Computed values

compound & symmetry & theory & remark & result & expt. \\
\hline
ZnSe/GaAs heterostructure, pseudomorphic on GaAs(110) & - & HSE06 with spin–orbit coupling & - & valence band offset ΔE$_{v}$ (positive if lower in the second layer) -0.956 eV; computed energy gap of the first layer 2.32 eV; computed energy gap of the second layer 1.30 eV & the interface of GaAs with ZnSe: valence band offset = 0.96 eV (in size, ZnSe deposited on GaAs at 300 C) \\
NiPt on amorphous HfO2 & - & DFT (r2SCAN) & a learned potential made the glass & metal work function after separation from the dielectric 4.74 eV; work per unit area to separate the interface without relaxation 1.84 J m-2 & - \\
LaRu$_{2}$(111)/NaCl(100), fit 2 & - & r2SCAN+rVV10 & - & smallest cross-interface atomic separation 2.67 Å; interfacial dipole energy 0.731 eV & - \\
BaCdAsF & P4/nmm & hybrid DFT (HSE06) & - & computed min. direct gap 1.65 eV; computed electronic band gap E$_{g}$ with SOC included 1.54 eV & - \\